Simulation summary

Q: What does DFT-LDA give for Sn2CGe [P3m1]?
A: The formation energy is 0.72 eV/atom.